| formula | case | method | remark | harmonic free energy of adsorption at 10 Pa (200 °C) [eV] | harmonic free energy of adsorption at 10 Pa (300 °C) [eV] | harmonic free energy of adsorption at 10 Pa (400 °C) [eV] |
|---|---|---|---|---|---|---|
| F adatom on the Al-terminated (100) surface of NiAl | - | RPBE//rev-vdW-DF2 | the same calculation in rev-vdW-DF2 missed its lab check on binding energies | -4.61 | -4.41 | -4.21 |
| Al(CH3CH(CH2)CH3)2(Me-AMD) adsorbed on the Al/Ru-terminated RuAl(110) surface | Me-amd: N,N'-dimethylacetamidinate | r2SCAN+rVV10//rev-vdW-DF2 | the same calculation in rev-vdW-DF2 missed its lab check on binding energies; the slab's lower magnetic state isn't used | -1.44 | -1.07 | -0.71 |
| Al(N(CH3)2)2(CH3O) adsorbed on Al-terminated D023-ZrAl3(110) | - | optB88-vdW//rev-vdW-DF2 | the same calculation in rev-vdW-DF2 missed its lab check on binding energies | -1.73 | -1.38 | -1.03 |
| Hdmap adsorbed on Al/Cu-terminated θ-CuAl2(101) | Hdmap: 1-dimethylamino-2-propanol | rev-vdW-DF2 | this method missed its lab check on binding energies | 0.00 | 0.28 | 0.56 |
| Hacac adsorbed on Al-terminated Ni2Al3(10-11) | Hacac: acetylacetone (enol) | optB88-vdW//rev-vdW-DF2 | the same calculation in rev-vdW-DF2 missed its lab check on binding energies | -1.45 | -1.14 | -0.83 |
| CH3CH2CH3 adsorbed on Si/Ti-terminated Ti5Si3(0001) | - | rev-vdW-DF2 | this method missed its lab check on binding energies; the program warned about an electronic state | 0.71 | 0.95 | 1.18 |
| adsorbed PtF2 on Pt(111) | - | RPBE//rev-vdW-DF2 | the same calculation in rev-vdW-DF2 missed its lab check on binding energies | -0.37 | -0.11 | 0.14 |
| surface-bound SiH2F2 on (210)-oriented HfSi (silicon termination, axial lengths b < c < a) | - | RPBE//rev-vdW-DF2 | the same calculation in rev-vdW-DF2 missed its lab check on binding energies; some starts fell apart, so it may be short-lived | 0.58 | 0.84 | 1.10 |
| adsorbed CH2CO on Ir(100) | - | RPBE//rev-vdW-DF2 | the same calculation in rev-vdW-DF2 missed its lab check on binding energies | 0.07 | 0.36 | 0.64 |
| adsorbed HF on Rh(100) | - | rev-vdW-DF2 | this method missed its lab check on binding energies | 0.67 | 0.85 | 1.02 |
| Al(N(CH3)2)2(hfac) adsorbed on Al/Cu-terminated η2-CuAl(001) (axes b < c < a) | hfac: hexafluoroacetylacetonate | rev-vdW-DF2 | this method missed its lab check on binding energies | -2.06 | -1.70 | -1.35 |
| SiF4 on (131)-oriented C54 TiSi2 with a mixed Si/Ti terminating layer (crystal axes chosen so that a < b < c) | - | optB88-vdW//rev-vdW-DF2 | the same calculation in rev-vdW-DF2 missed its lab check on binding energies | 0.52 | 0.74 | 0.96 |
| HBr* on ScSi(010) (Sc/Si termination, cell with c < a < b) | - | rev-vdW-DF2 | this method missed its lab check on binding energies; some starts fell apart, so it may be short-lived | 0.55 | 0.76 | 0.97 |